1. pristine (100) surface of TiN, reaction [C4H7O]* + Ru(chd)(CO)3 → [C4H7O]Ru(chd)(CO)2* + CO (Ru(chd)(CO)3 = tricarbonyl(1,3-cyclohexadiene)ruthenium) at a full inhibitor layer of butanal (bound by butanal → C4H7O* + ½ H2; 5.6 per nm²), surface cell area 1.78 nm², p = 10 Pa: transition-state theory on optB88-vdW//r2SCAN+rVV10 (remark: not checked against measurements; from a constrained structure, not a true saddle; its electronic state is in doubt; with estimated vibrations) Arrhenius activation energy of the reaction from the adsorbed state (250 °C) 4.81 eV, log10 of the rate constant of the reaction from the adsorbed state in s⁻¹ (250 °C) -35.0
2. wurtzite AlN (space group P63mc), O on N's site next to a vacancy of N, charge 0, atom: O with 4 Al at 1.83 to 2.10 Å, part of the defect: r2SCAN ΔSCF (remark: such values missed their lab check) core-level O 1s binding-energy shift (relative to O on N's site at charge +1) -1.55 eV, initial-state part of the O 1s shift (relative to O on N's site at charge +1) -1.31 eV, final-state (screening) part of the O 1s shift (relative to O on N's site at charge +1) -0.24 eV
3. isolated neutral Tc–Pt atom pair, lowest electronic state found, unrestricted calculation: scalar-relativistic r2SCAN expectation value of S² (1.5 Å apart) 0.75, expectation value of S² (1.6 Å apart) 0.75, expectation value of S² (1.8 Å apart) 8.78, expectation value of S² (2 Å apart) 8.79, expectation value of S² (2.2 Å apart) 8.80
4. a-InGaZnO$_4$ at a low density of 5.53 g/cm³, Zn atom (bonded to 5 O at 1.90 to 2.36 Å), defect-free quenched configuration #5: r2SCAN with semicore states (remark: such values missed their lab check; a learned potential made the glass) quadrupole coupling C_Q of ⁶⁷Zn 19.1 MHz
5. CCCCC* → CCCC* + C* on Al/Co-terminated CoAl(110): RPBE//rev-vdW-DF2 (remark: not checked against measurements) reaction energy (each species adsorbed separately) -0.18 eV
6. aqueous [MoO2(C2H3O3)(OH)(H2O)], distorted octahedral, singlet, ligand bound by 1 alcohol OH and 1 carboxyl O, protonated at coordinated alcohol O; ligand, in any protonation state: glycolate: ωB97M-V/SMD//B3LYP-D4 with no outer waters Wiberg bond order from Mo to the ligand's carboxyl O 0.49, Wiberg bond order from Mo to the ligand's alcohol OH 0.20, lowest Wiberg bond order from Mo to oxo 1.74, highest Wiberg bond order from Mo to oxo 1.78, Wiberg bond order from Mo to hydroxide 0.80, Wiberg bond order from Mo to water 0.17
7. Ge-doped polar orthorhombic (Pca2_1) ZrO$_2$ with Ge on 6.25% of the cation sites and uncompensated vacancies on 1.56% of the O sites, zero pressure, single Zr$_{30}$Ge$_2$O$_{63}$ SQS realization, uniform (no nucleation or domain walls) switching through the tetragonal phase: DFT (PBEsol) (remark: the same calculation in r2SCAN+rVV10 missed its lab check; real films switch at far lower fields) intrinsic coercive field from the path's steepest slope (forward) 8.7 MV/cm, intrinsic coercive field from the path's steepest slope (backward) 7.9 MV/cm
8. Si(100)-2×1 fully covered by Br-Si-Si-Br dimers, one impact of a neutral 50 eV Ar atom, incident along the normal, aimed at a point 0.1 Å from the highest atom, which is Br, on a line that passes 0.10 Å from Br 2.1 Å above the top and 0.70 Å from Si at the top, slab at 0 K: r2SCAN molecular dynamics (remark: not checked against measurements; one trajectory, not a mean) number of the slab's bonds left broken (between the atoms that remain, after relaxing) 16, number of new bonds in the slab (between the atoms that remain, after relaxing) 16
9. SiHOH* fragmentation step giving OH* + SiH* on an W(110) slab: rev-vdW-DF2 (remark: this method missed its lab check) activation barrier from the adsorbed reactant 0.70 eV
10. TiSi$_2$(001) (C54, bare) vs. SiO$_2$ (amorphous, 4.1 OH/nm²), initial uptake of tetraisopropoxohafnium with no inhibitor, p$_{precursor}$ = 10 Pa: transition-state theory on r2SCAN+rVV10 (no better than guessing on published processes) (remark: this method missed its lab check on sticking probabilities; first steps on ideal surfaces, not a film's selectivity; one patch of a glass that a learned potential made; the slab has a lower form; this approach missed its lab check on selectivity; uptake on TiSi2(001) may be too high) log10 of the uptake rate on TiSi2(001) over that on SiO2 (150 °C) 0.0, log10 of the uptake rate on TiSi2(001) over that on SiO2 (250 °C) 0.0, log10 of the uptake rate on TiSi2(001) over that on SiO2 (350 °C) 0.0
11. third transition state in the aqueous cleavage of the Si-O bond of SiF3-OSiH3 (a cluster model of SiO2) by OH⁻ with N(CH3)4⁺, 3 further explicit waters, etchant at 1 mol/L, its parts already together, associative path; at this point: 2 H transfers: ωB97M-V/SMD//B3LYP-D4 Si-O Wiberg bond order (bond to the leaving group) 0.42, intrinsic atomic orbital charge on the central Si 1.92 e, intrinsic atomic orbital charge on the leaving O -0.94 e
12. Ag_Ru in Ru(10$\bar{1}$0) (site depth 0.7 Å): rev-vdW-DF2 (remark: this method missed its lab check on pure metals) substitution energy (Ag taken from solid Ag, Ru returned to solid Ru) 0.78 eV, segregation energy (from the like site 4.6 Å deep, negative if this site is favored) -0.94 eV
13. SiMe3(NEt2) adsorbed on bare Mo(110), molecular adsorbate, areal density 0.89 nm⁻²: r2SCAN+rVV10 deformation energy of the surface 0.10 eV, deformation energy of the adsorbate 0.44 eV, interaction energy of the deformed adsorbate and surface -1.71 eV, nonlocal dispersion term of the adsorption energy -0.85 eV
14. second intermediate in the aqueous cleavage of the Si-Si bond of Si(OH)3-SiH3 (a cluster model of silicon) by F⁻, 6 further explicit waters, etchant at 1 mol/L, associative path; at this point: with the bond broken and a new group on the center: B3LYP-D4/C-PCM Si-Si distance (bond to the leaving group) 4.249 Å, Si-F distance (new bond) 1.616 Å, angle between the new bond and the bond to the leaving group 95 degrees
15. HfO$_2$ in the monoclinic P21/c phase with cation-site fractions of 12.5% La and 6.25% Ce and a compensating O-site vacancy fraction of 3.12%, cell and ions relaxed to zero stress, single Hf$_{26}$La$_4$Ce$_2$O$_{62}$ SQS cell: r2SCAN+rVV10 effective coordination number of O 3.2, mean bond length of O 2.146 Å
16. HfCuSi$_2$ (space group P4/nmm, No. 129), cell and coordinates from the r²SCAN meta-GGA: DFT (PBEsol) mean Fermi velocity 5.88 ×10⁵ m/s
17. WC (space group P-6m2), free-standing 2.41 nm thick (0001) film, 17 atomic layers, both faces W-terminated, 300 K, current along [1-100]: RPBE on rescaled r2SCAN geometries (remark: not checked against measurements) ballistic conductance per width 10.1 G₀/nm, ballistic conductance per cross-sectional area 0.322 ×10¹⁵ S/m², ratio to the bulk's ballistic conductance per area 1.17, ratio to the bulk's conductivity (at the same constant relaxation time) 1.16
18. (100)-oriented 180° domain boundary in polar orthorhombic Hf$_{0.5}$Zr$_{0.5}$O$_2$, space group Pca2_1, with the tetragonal pattern kept and the polar layers in register, cations ordered in planes that alternate along c, at +2% biaxial strain across the polar axis: r2SCAN+rVV10 (remark: not checked against measurements; the cell's two walls differ) wall energy 199.6 mJ/m², barrier for the whole wall to move one step (with oxygen staying in its cation tetrahedron) 105.2 mJ/m², field that removes the barrier for the whole wall to move at 0 K (with oxygen staying in its cation tetrahedron) 11 MV/cm
19. the gas-phase dissociation ZnMe2(SMe2) → ZnMe2 + Me2S: r2SCAN-D4//ωB97X-D3(BJ) (remark: not checked against measurements) bond dissociation energy at 0 K 0.26 eV
20. gas-phase reaction CdF2 → CdF + F: a collision-limit estimate on ωB97M-V//PBE0-D3(BJ) (remark: not checked against measurements) log10 of an upper bound on the high-pressure rate constant in s⁻¹ (200 °C) -30.9, log10 of an upper bound on the high-pressure rate constant in s⁻¹ (300 °C) -22.5, log10 of an upper bound on the high-pressure rate constant in s⁻¹ (400 °C) -16.7
21. Al(111)/w-Al$_{0.67}$Sc$_{0.33}$N(0001)/Al(111) capacitor in short circuit, 8 cation planes thick, ordered alloy with zigzag chains of the rarer cation, fcc Al strained to fit the film, abrupt single-domain model, with 1/3 N added for each outermost cation at its top interface: PBEsol on r2SCAN+rVV10 geometries (remark: not checked against measurements; an electrode reconstructed; such voltages were far off in lab checks, mostly with the wrong sign) built-in voltage (top electron barrier minus bottom, at zero displacement field) -0.13 V
22. corundum (Al$_2$O$_3$), Ni atom occupying an Al lattice site, lowest-energy structure taken separately for each charge: HSE06 hybrid DFT (remark: not checked against measurements) transition level above valence band (0/-1) 2.20 eV, pressure coefficient of the transition level's height above the valence band (0/-1) 22 meV/GPa, pressure coefficient of the transition level's depth below the conduction band (0/-1) 30 meV/GPa
23. SiO$_2$ over Si$_3$N$_4$, N atom (bonded to 3 Si at 1.69 to 1.78 Å; 2.9 Å from the defect's centre; 6.5 Å into the amorphous Si3N4 from the interface) at an N vacancy (charge -1; 4.6 Å into the amorphous Si3N4 from the interface) in a stack: HSE06 ΔSCF (remark: atoms' shifts narrowly missed their lab check; one small model of the interface) core-level N 1s binding-energy shift (relative to the mean line inside the amorphous Si3N4 without the defect) -1.35 eV
24. alpha-Si$_3$N$_4$, Sn atom occupying a Si lattice site, substitutional on Wyckoff site 6c, surrounded by 4 nitrogen atoms at a mean 1.74 Å, atoms taken from and returned to the pure elements: rev-vdW-DF2 with HSE06 band edges (remark: not converged with the cell's size; not checked against measurements) formation energy with Fermi level in mid gap 4.39 eV, most stable charge with Fermi level in mid gap 0.00 e
25. aqueous cleavage of the Sn-O bond of Sn(OH)3-OIn(OH)2(H2O) (a cluster model of an oxide of In, Ga, Zn or Sn, such as IGZO or ITO) by oxalic acid, 3 additional explicit water molecules, 1 M etchant, pathway in which the metal first binds the incoming group: ωB97M-V/SMD//B3LYP-D4 (remark: this method missed its lab check; includes the metal's uptake of water; the metal may hold too few waters; forms with a further bridge, which can be much lower, were left out) electronic energy of the reactant complex relative to the separated reactants -94.5 kJ/mol, electronic energy of the intermediate relative to the separated reactants (with the bond whole and a new group other than water on the metal) -138.3 kJ/mol, electronic energy of the second transition state relative to the separated reactants (Sn-O breaks) -75.9 kJ/mol, electronic energy of the product complex relative to the separated reactants -91.0 kJ/mol
26. isolated neutral Ne–Cr atom pair, lowest electronic state found, unrestricted calculation: scalar-relativistic LDA (remark: unlike r2SCAN's) net number of unpaired spins (1.6 Å apart) 4
27. Al$_3$Zr (space group I4/mmm, No. 139), stoichiometric, D0_23 structure: r2SCAN + transition-state theory with r2SCAN vibrations (remark: this method missed its lab check on diffusion in compounds; may not be converged with the cell's size; a lower path may exist) Arrhenius activation energy at 300 °C of the net-transport (not tracer) diffusivity of whole formula units (along c) 5.51 eV, log10 of the net-transport (not tracer) diffusivity of whole formula units in cm²/s at 100 °C (along c) -73.3, log10 of the net-transport (not tracer) diffusivity of whole formula units in cm²/s at 300 °C (along c) -47.3, log10 of the net-transport (not tracer) diffusivity of whole formula units in cm²/s at 400 °C (along c) -40.1, prefactor of the net-transport (not tracer) diffusivity of whole formula units (along c) 10 cm²/s, activation volume of the net-transport (not tracer) diffusivity of whole formula units (along c) 1.75 atomic volumes
28. CH3NH adsorbed on N-terminated ε-TaN(10-11): rev-vdW-DF2 shortest bond from adsorbate N to surface Ta 2.13 Å, C-H bond length within the adsorbate 1.10 Å, C-N bond length within the adsorbate 1.48 Å, N-H bond length within the adsorbate 1.03 Å
29. amorphous gallium zinc oxide with an atomic Ga:Zn ratio of 5:1, O atom (neighbours Ga at 1.87 Å (which has 3 O), Ga at 2.05 Å (5 O), Zn at 2.11 Å (4 O), Ga at 2.16 Å (5 O); 2.61 Å from the defect) at an O vacancy (charge +1; the missing O was bonded to 2 Ga and 1 Zn; nearest metals Ga at 1.5 Å, Zn at 2.3 Å, Ga at 2.4 Å, Ga at 3.0 Å and Zn at 3.5 Å): LAK on r2SCAN geometries (remark: not checked against measurements; a learned potential made the glass; this form is never the stable one in HSE06) isotropic ¹⁷O hyperfine coupling -49.2 MHz, principal ¹⁷O hyperfine value (smallest in size) -37.1 MHz, principal ¹⁷O hyperfine value (middle in size) -37.5 MHz, principal ¹⁷O hyperfine value (largest in size) -73.0 MHz
30. reaction 1/2 [RhCl(PF3)2]2(g) + 1/6 SiH4(g) → Rh(s) + 2 PF3(g) + 1/6 SiCl2(g) + 2/3 HCl(g): rev-vdW-DF2 (remark: this method missed its lab check, putting depositions too far uphill) electronic reaction energy 1.02 eV, reaction free energy with each gas at 1 bar (200 °C) -0.77 eV, reaction free energy with each gas at 1 bar (300 °C) -1.11 eV, reaction free energy with each gas at 1 bar (400 °C) -1.44 eV
31. an isolated pair of neutral C and Se atoms, lowest electronic state found, relative to the separate atoms: scalar-relativistic ωB97M-V (remark: not checked against measurements) interaction energy (0.4 Å apart) 844.2 eV, interaction energy (0.45 Å apart) 603.4 eV, interaction energy (0.5 Å apart) 441.1 eV, interaction energy (0.6 Å apart) 251.1 eV, interaction energy (0.7 Å apart) 152.6 eV, interaction energy (0.8 Å apart) 94.40 eV
32. gas-phase dissociation WO2(OiPr)2 → WO2(OiPr) + OiPr: ωB97M-V//ωB97X-D3(BJ) (remark: not checked against measurements) bond dissociation energy at 0 K 4.72 eV